According to r2SCAN meta-GGA, the recoil ejection of Cl from the surface of initially clean Ge(100)-p(2×2) (asymmetric dimers) with 4.7 HCl/nm² added (kick along the outward normal to the Cl atom, which has 1 Cl-Ge bond to the surface and is outermost, 1.28 nm² cell at 0 K) (remark: Bader's method divides the host's own bonds unreliably) has a pre-recoil average Bader net charge of the germanium atoms bonded to it of 0.74 e.